Crystal & Symmetry & System & Theory & Remark & Result \\
\hline
Hg$_{3}$STe$_{2}$ & No. 119 & (100) surface plane, 8.9 Å film & DFT-PBEsol & - & ionization energy 5.0 eV \\
TaZrSe$_{4}$ & No. 164 & bromine on the selenium site (BrSe) (next to 3 Ta), 1 in 16 & r²SCAN+SOC & doubtful: it includes the strain energy of another functional's geometry & substitution energy -0.6 eV \\
AlFeMgO$_{4}$ & No. 74 & chlorine on the oxygen site (ClO) (next to 2 Al, 1 Fe and 1 Mg), 1 in 16 & DD-PBE0 & doubtful: the run may have ended in a false, metastable or unconverged electronic or spin state & calculated widest gap in the density of states around E$_{F}$ 1.189 eV; calculated highest occupied to lowest unoccupied eigenvalue gap 1.189 eV \\
perovskite CrInO$_{3}$ & - & (001) surface plane, 7.7 Å film & DFT-r2SCAN & not the ground state & ionization energy 5.2 eV \\